Calculated properties

amorphous SiO2 with 4.1 OH per nm², reaction O-H* + Ru(tmm)(CO)3 → O-Ru(CO)3(tmm·H)* (Ru(tmm)(CO)3 = tricarbonyl(trimethylenemethane)ruthenium) at a full inhibitor layer of butyltrihydroxysilane (bound by Si(nBu)(OH)3 + H* → SiC4H11O2* + H2O; 2.8 per nm²), less one molecule per cell,, 1.45 nm² cell by r2SCAN+rVV10 (remark: one patch of a glass that a learned potential made; the slab has a lower form) -> interatomic distance between the reacting hydrogen and carbon atoms at the transition state 1.27 Å, interatomic distance between the reacting ruthenium and oxygen atoms at the transition state 3.25 Å, interatomic distance between the reacting oxygen and hydrogen atoms at the transition state 1.53 Å, interatomic distance between the reacting ruthenium and carbon atoms at the transition state 2.39 Å